First-principles data

Crystal, Space group, Case, Functional, Remark, Result
germanium (Ge), Fd-3m, "interstitial fluorine atom at a pure-edge Lomer dislocation, Burgers vector 1/2⟨110⟩, line along ⟨110⟩, glide plane (001), core structure: 5/7 ring, one defect per 16.1 Å of line", r2SCAN meta-GGA, the crystal between the cell's cores is strongly sheared, "distance from F to its nearest atom (in the bulk, charge +1) 1.90 Å; Löwdin charge of F (in the bulk, charge +1) -0.44 e"
gallium(III) antimonide (GaSb), F-43m, "F interstitial at the Ga-core 30° Shockley partial dislocation, Burgers vector 1/6⟨112⟩, line along ⟨110⟩, glide plane (111), core structure: glide set, with its core atoms paired along the line, one defect per 17.3 Å of line", r2SCAN meta-GGA, -, "distance from F to its nearest atom (at the core, charge +1) 1.95 Å; Löwdin charge of F (at the core, charge +1) -0.47 e; distance of its best site from the core's centre (charge +1) 0.6 Å; excess Voronoi volume of its best site in the clean core (charge +1) -1.3 %"